DFT results

Task: estimate the r2SCAN+rVV10 result for bare 2×2-reconstructed Si(111) containing adatoms and rest atoms, following hydrogen adsorption to 5.2 × 10¹⁴ cm⁻² (1.53 nm² cell) (remark: a rebuilt layer, which a real surface needn't reach).
Answer: q_H from Bader charge analysis, averaged over added H with 1 Si in the first coordination shell -0.66 e and ⟨d(H–Si)⟩ for added H bonded to 1 Si 1.496 angstrom

Task: estimate the CCSD(T)//ωB97X-D3(BJ) result for the gas-phase formation of TiHI3 and AlH2I from TiI4 and AlH3 via ligand exchange (remark: not checked against measurements).
Answer: molar reaction enthalpy ΔrH at T = 298 K 28.2 kJ mol⁻¹

Q: What does HSE06 hybrid DFT give for a vacant Si site near the interface between a pseudomorphic Si0.5Ge0.5 layer and its Si(001) substrate (2.1 Å into the Si0.5Ge0.5 from interface 1, at a site bonded to 2 Ge + 2 Si) (remark: one site in one model; a nearby site is lower; a lower state of another sort isn't counted; this method missed its lab check)?
A: The defect effective U parameter centered on charge state -1 is 0.10 eV.

Task: estimate the PBEsol on HSE06 geometries result for In replacing Al in corundum (aluminium oxide) (charge -1, spin 1/2, about C3 symmetry, nucleus: Al with 6 O at 1.85 to 1.99 Å, 4.84 Å from the atom with the most spin, mean of 3 alike) (remark: this charge is never the stable one).
Answer: ²⁷Al quadrupolar coupling constant 2.30 MHz and integrated spin magnetization in the atom's Voronoi volume 0.003 electrons

Task: estimate the optB88-vdW//rev-vdW-DF2 result for Hf(NH2)Cl3(a) → HfCl3(a) + NH2(a), HfN(100), Hf/N termination (remark: this method puts whole depositions too far uphill; the program warned about an electronic state).
Answer: reaction energy at infinite separation of the adsorbed species 1.38 eV

Task: estimate the CCSD(T)//ωB97X-D3(BJ) result for gaseous CrO2HEt (name: ethylhydridodioxochromium) (remark: not checked against measurements; a large triples correction; spin-contaminated).
Answer: adiabatic ionization energy (rearranged cation) 7.35 eV

Task: estimate the HSE06 + transition-state theory with r2SCAN prefactors result for amorphous gallium zinc oxide (Ga:Zn = 2:1 in atomic ratio) with interstitial hydrogen (168-atom sample no. 5) (remark: a learned potential made the glass; the activation energy is too high, to judge by measurements).
Answer: log10(D [cm²/s]) (q = +1, T = 100 °C) -17.1, log10(D [cm²/s]) (q = +1, T = 200 °C) -14.0, log10(D [cm²/s]) (q = +1, T = 300 °C) -12.0 and log10(D [cm²/s]) (q = +1, T = 400 °C) -10.6

Task: estimate the r2SCAN meta-GGA result for cubic iridium (Ir) (Fm-3m, No. 225) (in uniaxial strain normal to (111), lateral lattice held) (remark: past the first instability in r2SCAN).
Answer: energy relative to the unstrained structure at 9% tensile strain 204.0 meV atom⁻¹, energy relative to the unstrained structure at 12% tensile strain 330.4 meV atom⁻¹, energy relative to the unstrained structure at 15% tensile strain 468.8 meV atom⁻¹, energy relative to the unstrained structure at 18% tensile strain 611.4 meV atom⁻¹, energy relative to the unstrained structure at 21% tensile strain 753.3 meV atom⁻¹ and energy relative to the unstrained structure at 24% tensile strain 891.9 meV atom⁻¹

Q: What does ωB97M-V//PBE0-D3(BJ) give for the gas-phase reaction AlMeCl2(thf) → AlMeCl2 + THF (thf: tetrahydrofuran) (remark: this method missed its lab check)?
A: The bond dissociation enthalpy at 298 K is 133.5 kJ mol⁻¹, the Gibbs free energy of reaction at 298 K and 1 bar is 82 kJ mol⁻¹, the Gibbs free energy of reaction at 500 K and 1 bar is 47 kJ mol⁻¹ and the Gibbs free energy of reaction at 700 K and 1 bar is 12 kJ mol⁻¹.

Q: What does r2SCAN-D4/SMD//B3LYP-D4 give for the aqueous oxidation of the Si-Si bond of SiF-Si at a corner of a ten-atom cage cut from silicon and capped with H, as on a (111) face (a cluster model of silicon) by H2O2 (3 further explicit waters, etchant at 1 mol/L, multistep oxidation) (remark: this method missed its lab check; in ωB97M-V/SMD it lies below a neighboring minimum, so is no barrier from that side)?
A: The free energy of TS1 (Si–O formation with H transfer) relative to the isolated reactants at 25 °C is 52.4 kJ mol⁻¹.

Q: What does HSE06 hybrid DFT give for Cr replacing Hf in m-hafnium dioxide (charge +1, spin 1/2, about C1 symmetry, nucleus: O with 1 Cr at 2.07 Å and 3 Hf at 2.17 to 2.29 Å, 2.07 Å from the atom with the most spin)?
A: The a_iso(¹⁷O) is 1.03 MHz, the ¹⁷O axial hyperfine parameter b with A∥ = a + 2b is 3.90 MHz, the ¹⁷O nuclear quadrupole coupling e²Qq/h is -2.84 MHz, the ηQ is 0.31, the integrated spin magnetization in the atom's Voronoi volume is -0.005 electrons and the p contribution to the site's PAW-sphere spin magnetisation is -0.010 electrons.

Q: What does RPBE//rev-vdW-DF2 give for the reaction AlH2(Cp)* → AlH2* + (Cp)* on Al/Ir-terminated IrAl(110) (remark: this method puts whole depositions too far uphill; a bond is so stretched that an adsorbate may be little more than its pieces)?
A: The reaction energy at infinite separation of the adsorbed species is 0.10 eV.

Task: estimate the harmonic transition-state theory on optB88-vdW//rev-vdW-DF2 result for the reaction Rh(MeCp)(chd)* + O* → Rh(cyclo[C(CH2)CHCHCHCH])(chd)* + OH* on Rh(211) (chd: 1,3-cyclohexadiene) (remark: the same calculation in rev-vdW-DF2 missed its lab check on barriers).
Answer: lg(kf/s⁻¹) at 200 °C, site-normalised, unit coverages 3.3, lg(kf/s⁻¹) at 300 °C, site-normalised, unit coverages 4.9 and lg(kf/s⁻¹) at 400 °C, site-normalised, unit coverages 6.0

Task: estimate the B2GP-PLYP-D3(BJ)//ωB97X-D3(BJ) result for the HfCl⁺ + Cl + 2e⁻ channel in electron ionization of gaseous HfCl2 (remark: not checked against measurements; spin-contaminated).
Answer: thermodynamic threshold energy at 0 K 12.21 eV

Q: What does HSE06 hybrid DFT give for Ag on Si's site in 4H-SiC (P63mc) (in its lowest form at each charge) (remark: not checked against measurements)?
A: The change in charged-state formation energy at EF = VBM, q = +1, hydrostatic ΔV/V = -1.5% is 178 meV, the change in charged-state formation energy at EF = VBM, q = +1, hydrostatic ΔV/V = +1.5% is -175 meV, the E_form(ε_biax = -2%) − E_form(ε_biax = 0), (001) plane, q = +1, EF = EV is 418 meV, the E_form(ε_biax = +2%) − E_form(ε_biax = 0), (001) plane, q = +1, EF = EV is -299 meV, the formation energy at -1% strain under [100] uniaxial stress relative to the unstrained crystal, charge state +1, energetically most favourable orientation, Fermi level at the valence band maximum is 99 meV and the formation energy at +1% strain under [100] uniaxial stress relative to the unstrained crystal, charge state +1, energetically most favourable orientation, Fermi level at the valence band maximum is -81 meV.

Q: What does r2SCAN meta-GGA give for an In atom (bonded to 5 O at 2.07 to 2.21 Å) in a-InGaZnO (In:Ga:Zn = 2:1:1) (defect-free, quenched sample 2) (remark: such values missed their lab check, which had only other elements; a learned potential made the glass)?
A: The ¹¹⁵In C_Q is -203 MHz and the asymmetry parameter η of the electric field gradient tensor is 0.41.

Task: estimate the r2SCAN ΔSCF on r2SCAN+rVV10 geometries result for a Hf atom (in C9H17HfN2O3; bonded to 2 N and C, and to 2 O of the surface) of the adsorbed product of the step O-Hf(C5H5)(NMe2)2* + O3 → O-Hf(NMe2)2(C5H5O3)* (earlier: HfCp(NMe2)3 binds at O-H and loses NMe2 as HNMe2) on α-cristobalite SiO2(101) with 4.9 single silanols per nm² (coverage 0.61 per nm²) (remark: its lab check passed, but had no case like this; its calibration, in a metal, may not carry over; the product may have lower forms; less sure for a transition metal in a compound).
Answer: Hf 4f7/2 binding energy (referenced to the vacuum level of the adsorbate-free surface, calibrated to one measured line) 21.47 eV

Q: What does RPBE//rev-vdW-DF2 give for *NHN → *NH + *N over Mo(110) (remark: not checked against measurements)?
A: The reaction energy at infinite separation of the adsorbed species is -2.16 eV.

Q: What does DFT (PBEsol) give for wurtzite AlN with 8.33% Zn and 8.33% Ti on the cation sublattice ((0001) film at -3% biaxial strain, one quasi-random Al40Zn4Ti4N48 cell, single domain) (remark: not checked against measurements)?
A: The 33 component of the piezoelectric stress tensor e is 1.15 C/m2, the 31 component of the piezoelectric stress tensor e is -0.79 C/m2, the 15 component of the piezoelectric stress tensor e is -0.50 C/m2 and the e31,f is -1.15 C/m2.

Q: What does DFT (PBEsol) give for an NbOI2-type monolayer of NbOCl2 (at +1% biaxial strain, relaxed from a polar start) (remark: the same calculation in r2SCAN+rVV10 missed its lab check)?
A: The polar displacement of the metals along the metal-oxygen chain axis is 0.148 Å.

Q: What does rev-vdW-DF2 give for SiF2I* ⟶ SiF2* + I* at the Si-terminated (011) facet of RhSi (MnP structure type, lattice constants b < a < c) (remark: the saddle has no imaginary mode on a rigid slab)?
A: The Si–I distance in the transition state, breaking bond is 2.81 angstrom, the Bader charge on the adsorbate in the transition state (net) is -0.04 e and the zero-point vibrational energy correction to the forward reaction barrier is -0.01 eV.

Task: estimate the ωB97M-V//ωB97X-D3(BJ) result for the gas-phase dissociative ionization e⁻ + HfCl(OEt) → HfCl⁺ + OEt + 2 e⁻ (remark: not checked against measurements; the spin-orbit correction may lower a closed shell slightly too much; spin-contaminated; a structure keeps a stray imaginary mode).
Answer: thermodynamic threshold energy at 0 K 12.29 eV

Task: estimate the HSE06-D3(BJ)//r2SCAN+rVV10 result for imidazole adsorbed on NH2/NH-terminated amorphous Si3N4 (4.3 NH2/nm², 4.3 NH/nm²) (1.16 nm² cell) (remark: not checked against measurements; one patch of a glass that a learned potential made; the slab has a lower form).
Answer: adsorption energy of the intact molecule, negative when bound -1.03 eV

Q: What does r2SCAN with semicore states give for an In atom (bonded to 6 O at 2.11 to 2.23 Å) in a-InGaZnO (In:Ga:Zn = 2:1:2) (defect-free, quenched sample 2) (remark: such values missed their lab check, which had only other elements; a learned potential made the glass)?
A: The ¹¹⁵In C_Q is 134 MHz.